NH4VO2(HPO4) (space group Pca2_1) was studied in r2SCAN+rVV10, where its mean Bader effective charge Q_B of N equals -1.18 e, its mean Bader effective charge Q_B of H equals 0.54 e, its mean Bader effective charge Q_B of V equals 2.32 e, its mean Bader effective charge Q_B of P equals 3.88 e and its mean Bader effective charge Q_B of O equals -1.29 e.

Within r2SCAN+rVV10, C36H26S4 (space group P-1) is found to have a mean Bader effective charge Q_B of C of -0.06 e, a mean Bader effective charge Q_B of H of 0.05 e and a mean Bader effective charge Q_B of S of 0.19 e.